SnCaI$_4$ (C2/m), 300 K / r2SCAN+rVV10 / frequency below which phonons contribute 50% of κ$_L$ in 100 nm grains: 34 cm-1 / frequency below which phonons contribute 90% of κ$_L$ in 100 nm grains: 92 cm-1
NbLi$_7$O$_6$ (R3) / r2SCAN meta-GGA / maximum polar-mode LO frequency ω$_{LO}$: 798 cm-1
ordered Ga$_{0.5}$Al$_{0.5}$Sb (R3m) / r2SCAN+SOC (remark: The undoped crystal's own electrons and holes change the coefficient by 10 μV/K or more up to 10¹⁸ per cm³ at 600 K and up to 10¹⁹ at 900 K, and the second set's often at heavier doping and lower temperature too. Those values hang on the gap, and on giving electrons and holes the same relaxation time. r2SCAN usually makes a gap too narrow. HSE06 gives these bands a gap of 0.81 eV) / relaxation-time-normalized electrical conductivity of the undoped crystal parallel to the a axis at room temperature: 5.9e-05 ×10¹⁸ per Ω m s / relaxation-time-normalized electrical conductivity of the undoped crystal parallel to the a axis at 600 K: 0.022 ×10¹⁸ per Ω m s / relaxation-time-normalized electrical conductivity of the undoped crystal parallel to the a axis at 900 K: 0.21 ×10¹⁸ per Ω m s / undoped electrical conductivity over relaxation time along the c axis at room temperature: 3.6e-05 ×10¹⁸ per Ω m s / undoped electrical conductivity over relaxation time along the c axis at 600 K: 0.013 ×10¹⁸ per Ω m s / undoped electrical conductivity over relaxation time along the c axis at 900 K: 0.14 ×10¹⁸ per Ω m s
FePrGe$_3$ (I4mm) / r2SCAN meta-GGA / phonon contribution to the Helmholtz free energy (T = 50 K): 28 meV atom⁻¹ / phonon contribution to the Helmholtz free energy (T = 100 K): 24 meV atom⁻¹ / phonon contribution to the Helmholtz free energy (T = 200 K): 3 meV atom⁻¹ / phonon contribution to the Helmholtz free energy (T = 298 K): -29 meV atom⁻¹ / phonon contribution to the Helmholtz free energy (T = 600 K): -169 meV atom⁻¹ / phonon contribution to the Helmholtz free energy (T = 1000 K): -415 meV atom⁻¹